Nb5Mn4Co [P4/mmm] was studied in DFT-PBEsol, where its ρ equals 8.890 g/cm^3, its avg. NN distance rNN equals 2.618 Å, its lattice parameter a equals 3.027 Å, its unit cell dimension c equals 15.15 Å and its average distance from the Nb site to its 8 nearest neighbors equals 2.622 Å.
Within BEEF-vdW, Zr5Bi [Cmmm] (remark: doubtful: it includes the strain energy of another functional's geometry) is found to have an enthalpy of formation of -0.11 eV atom⁻¹.